Computed values

* the reaction HI* → H* + I* on Ni/Si-terminated NiSi(111): rev-vdW-DF2 (remark: the saddle is mainly another motion than the bond's breaking) I-H separation at the saddle point for the dissociating bond 1.64 Å, abs(ν$_{imag}$) at the TS, rigid slab 121 cm⁻¹, q$_{Bader}$(ads) at the TS 0.07 e, zero-point energy correction to the forward activation energy -0.01 eV
* the reaction HI* + Cl* → HCl* + I* on W(110): rev-vdW-DF2 I-H separation at the saddle point for the dissociating bond 1.85 Å, H-Cl separation at the saddle point for the nascent bond 1.71 Å, abs(ν$_{imag}$) at the TS, rigid slab 237 cm⁻¹, q$_{Bader}$(ads) at the TS -0.56 e, zero-point energy correction to the forward activation energy -0.04 eV
* the reaction HI* + O* → OH* + I* on Si-terminated TaSi2(10-12): rev-vdW-DF2 (remark: the surface itself rearranges) I-H separation at the saddle point for the dissociating bond 1.77 Å, H-O separation at the saddle point for the nascent bond 1.44 Å, abs(ν$_{imag}$) at the TS, rigid slab 302 cm⁻¹, q$_{Bader}$(ads) at the TS -1.38 e, zero-point energy correction to the forward activation energy 0.00 eV
* HI(a) → H(a) + I(a) dissociation step on the Mo(321) facet: rev-vdW-DF2 (remark: the saddle is mainly another motion than the bond's breaking) I-H separation at the saddle point for the dissociating bond 1.71 Å, abs(ν$_{imag}$) at the TS, rigid slab 21 cm⁻¹, q$_{Bader}$(ads) at the TS -0.07 e, zero-point energy correction to the forward activation energy -0.01 eV
* the reaction HI* → H* + I* on Ru(0001) precovered with 5.9 I per nm², 1.02 nm² cell: rev-vdW-DF2 (remark: the saddle is mainly another motion than the bond's breaking) I-H separation at the saddle point for the dissociating bond 1.73 Å, abs(ν$_{imag}$) at the TS, rigid slab 582 cm⁻¹, q$_{Bader}$(ads) at the TS 0.01 e, zero-point energy correction to the forward activation energy -0.05 eV
* reaction HI* → H* + I* on Si-terminated TiSi(210) (axes b < c < a): rev-vdW-DF2 (remark: the saddle is mainly another motion than the bond's breaking) I-H separation at the saddle point for the dissociating bond 1.68 Å, abs(ν$_{imag}$) at the TS, rigid slab 430 cm⁻¹, q$_{Bader}$(ads) at the TS -0.04 e, zero-point energy correction to the forward activation energy -0.04 eV
* reaction HI* → H* + I* on Sc/Si-terminated ScSi(010) (axes c < a < b): rev-vdW-DF2 (remark: the saddle is mainly another motion than the bond's breaking) I-H separation at the saddle point for the dissociating bond 1.76 Å, abs(ν$_{imag}$) at the TS, rigid slab 75 cm⁻¹, q$_{Bader}$(ads) at the TS -0.32 e, zero-point energy correction to the forward activation energy -0.05 eV
* the reaction HI* + O* → OH* + I* on Ni-terminated δ-Ni2Si(100) (axes b < a < c): rev-vdW-DF2 I-H separation at the saddle point for the dissociating bond 1.64 Å, H-O separation at the saddle point for the nascent bond 4.79 Å, abs(ν$_{imag}$) at the TS, rigid slab 82 cm⁻¹, q$_{Bader}$(ads) at the TS -1.16 e, zero-point energy correction to the forward activation energy 0.00 eV
* HI* dissociation to H* and I* on the Co/Si-terminated CoSi(100) surface: rev-vdW-DF2 (remark: the saddle is mainly another motion than the bond's breaking) I-H separation at the saddle point for the dissociating bond 1.72 Å, abs(ν$_{imag}$) at the TS, rigid slab 17 cm⁻¹, q$_{Bader}$(ads) at the TS 0.02 e, zero-point energy correction to the forward activation energy -0.03 eV
* reaction Me-amd* + HI* → HMe-amd* + I* on Rh(111), HMe-amd: N,N'-dimethylacetamidine, Me-amd: N,N'-dimethylacetamidinate: rev-vdW-DF2 I-H separation at the saddle point for the dissociating bond 1.69 Å, N-H separation at the saddle point for the nascent bond 2.02 Å, abs(ν$_{imag}$) at the TS, rigid slab 277 cm⁻¹, q$_{Bader}$(ads) at the TS -0.15 e, zero-point energy correction to the forward activation energy -0.02 eV
* HI* → H* + I* on Al-terminated Al$_3$Ti(110): rev-vdW-DF2 (remark: the saddle has no imaginary mode on a rigid slab) I-H separation at the saddle point for the dissociating bond 1.74 Å, q$_{Bader}$(ads) at the TS -0.22 e, zero-point energy correction to the forward activation energy -0.04 eV